First-principles data

| Formula | Space group | System | Method | Remark | Result |
|---|---|---|---|---|---|
| nickel monoaluminide (NiAl) | Pm-3m | Al-rich by 0.2 at.% | r²SCAN + dilute-defect thermodynamics | this method missed its lab check on diffusion in compounds | apparent activation energy for diffusion by the Al vacancy mechanism at 300 °C, including vacancy formation and migration 4.05 eV; apparent activation energy for diffusion by the Ni vacancy mechanism at 300 °C, including vacancy formation and migration 2.82 eV; effective activation energy for diffusion via the Al antisite-vacancy pair at 300 °C (formation + migration) 3.17 eV; effective activation energy for diffusion via the Ni antisite-vacancy pair at 300 °C (formation + migration) 6.06 eV; effective activation energy for diffusion via the Ni interstitial at 300 °C (formation + migration) 4.96 eV |
| Al8Mo3 | C2/m | 0.2 at.% Al-rich, unit cell with β = 101° | r²SCAN + dilute-defect thermodynamics | this method missed its lab check on diffusion in compounds | c-axis effective activation energy for diffusion mediated by Al vacancies at 300 °C, E_f + E_m 3.86 eV; c-axis effective activation energy for diffusion mediated by Al interstitials at 300 °C, E_f + E_m 4.74 eV |